Computed values

Cd2Zn3S3Se2 (R3m), -1.5% uniaxial strain along [0001] | Stillinger-Weber (force field) | energy relative to the unstrained cell 1.803 meV/atom | uniaxial stress, positive in tension -1.675 GPa
NbSeTe (P3m1), -3.6% biaxial strain in the (0001) plane | LDA (remark: doubtful: it includes the strain energy of another functional's geometry) | energy relative to the unstrained cell 22.97 meV/atom
TiCrC2 (R-3m, rhombohedral), +0.75% biaxial strain parallel to (11-20) | PET-OMAD-S (machine-learned potential) | energy relative to the unstrained cell 1.829 meV/atom | mean in-plane stress, positive in tension 4.326 GPa
MnPO4 (Cmcm, orthorhombic), +2% biaxial strain in (001), no Poisson relaxation | SevenNet-0 (machine-learned potential) | energy relative to the unstrained cell 5.533 meV/atom | mean in-plane stress, positive in tension 3.676 GPa
BiNbTe4 (Imma, orthorhombic), +1% biaxial strain parallel to (010) | optB88-vdW | energy relative to the unstrained cell 0.905 meV/atom | mean in-plane stress, positive in tension 0.417 GPa
TaN (P-62m, hexagonal), +3% biaxial strain parallel to (0001) | PBEsol | energy relative to the unstrained cell 40.95 meV/atom | mean in-plane stress, positive in tension 18.95 GPa
HfZr2TiO8 (Pm, monoclinic), +3% biaxial strain in (001), no Poisson relaxation | SevenNet-l3i5+D3(BJ) (machine-learned potential) | energy relative to the unstrained cell 26.96 meV/atom | mean in-plane stress, positive in tension 6.669 GPa
SnS, 2D sheet, biaxially strained in plane by +3% | r2SCAN (remark: doubtful: it relaxed to a cell whose proportions differ from the given one's by over 8%) | energy relative to the unstrained cell 9.737 meV/atom | mean in-plane stress, positive in tension 1.083 N/m
B20 CoSi, +3.6% biaxial strain in (001), no Poisson relaxation | MACE-MPA-0 (machine-learned potential) | energy relative to the unstrained cell 43.58 meV/atom | mean in-plane stress, positive in tension 15.97 GPa
ordered Hf0.5Ti0.5O2 (Pmmm, orthorhombic), +1% biaxial strain parallel to (001) | PBEsol | energy relative to the unstrained cell 3.875 meV/atom | mean in-plane stress, positive in tension 5.608 GPa
In4TeSe2S (Fmm2, orthorhombic), -3% biaxial strain parallel to (001) | PET-OMAD-S (machine-learned potential) | energy relative to the unstrained cell 10.49 meV/atom | mean in-plane stress, positive in tension -2.159 GPa
α-Co (P63/mmc, hexagonal), +2.4% biaxial strain parallel to (0001) | MEAM (force field) | energy relative to the unstrained cell 13.65 meV/atom | mean in-plane stress, positive in tension 7.858 GPa
Ba2LaSbO6 (R-3, rhombohedral), +2% biaxial strain in (0001), no Poisson relaxation | LDA | energy relative to the unstrained cell 11.41 meV/atom | mean in-plane stress, positive in tension 5.916 GPa
Sc2Ge2Te5 (P-3m1, trigonal), +0.5% uniaxial strain parallel to [1-100] | rev-vdW-DF2 | energy relative to the unstrained cell 0.134 meV/atom | uniaxial stress, positive in tension 0.330 GPa
TiV4Si3 (I4/mcm, tetragonal), +1.2% biaxial strain parallel to (001) | LDA | energy relative to the unstrained cell 4.925 meV/atom | mean in-plane stress, positive in tension 5.248 GPa
ZnV2O6 (C2/m, monoclinic), +1.6% biaxial strain parallel to (100) | SevenNet-0 (machine-learned potential) | energy relative to the unstrained cell 3.819 meV/atom | mean in-plane stress, positive in tension 2.830 GPa